DFT results

## Cu diffusion along the Ir Σ5(001) twist GB (fcc)
DFT (r2SCAN) results
remark: this method missed its lab check
migration barrier of the pair of substitutional Cu and a vacancy on Ir sites (along [310]): 1.09 eV
migration barrier of the pair of substitutional Cu and a vacancy on Ir sites (along [-130]): 1.11 eV
migration barrier of the Cu interstitial or interstitialcy (along [310]): 1.23 eV
migration barrier of the Cu interstitial or interstitialcy (along [-130]): 1.23 eV